clean Ru(0001) vs. a-Si<sub>3</sub>N<sub>4</sub> bearing 4.3 NH<sub>2</sub>/nm² and 4.3 NH/nm², initial uptake of tetrakis(dimethylamido)titanium after the inhibitor acetylacetone (enol) (100 Pa; a full layer wherever it stays), precursor at 10 Pa by transition-state theory on rev-vdW-DF2//r²SCAN+rVV10 (no better than guessing on published processes) (remark: this method missed its lab check on sticking probabilities; first steps on ideal surfaces, not a film's selectivity; one patch of a glass that a learned potential made; the slab has a lower form; this approach missed its lab check on selectivity) -> base-10 logarithm of the uptake rate on Ru(0001) relative to Si<sub>3</sub>N<sub>4</sub> at 150 °C -3.2, base-10 logarithm of the uptake rate on Ru(0001) relative to Si<sub>3</sub>N<sub>4</sub> at 250 °C -3.1, base-10 logarithm of the uptake rate on Ru(0001) relative to Si<sub>3</sub>N<sub>4</sub> at 350 °C -3.1